Task: estimate the r²SCAN result for 1T-VTe2 (P-3m1).
Answer: net magnetization 0.4 μB per atom

Q: What does rVV10 give for TiVS2Te2 (#187) (with the lattice vectors of TiMoS2Te2)?
A: The net magnetization is 0.2 μB per atom.

Q: What does HSE give for B2 NiMn (Pm-3m) (+1.6% uniaxial strain along [110], other dimensions held)?
A: The net magnetization is 2.5 μB per atom.

Q: What does r²SCAN give for ScSbNi2O6 (#146) (remark: not the ground state)?
A: The net magnetization is 0.4 μB per atom.

Task: estimate the r²SCAN+rVV10 result for CsNaMnTe2 (#119).
Answer: net magnetization 1.0 μB per atom

Task: estimate the r²SCAN result for YCrF6 (#225) (with the lattice vectors of YTiF6).
Answer: net magnetization 0.4 μB per atom

Q: What does r²SCAN give for vanadium disulfide (#186)?
A: The net magnetization is 0.3 μB per atom.

Task: estimate the r²SCAN+rVV10 result for PdNiF6 (#148) ([0001], [11-20] shear strain component = +1.5%).
Answer: net magnetization 0.2 μB per atom
In the lab, unstrained PdNiF6 (LiSbF6 type, R-3) shows a saturation moment per atom of 0.177 μB (4.2 K, magnetization vs 1/H).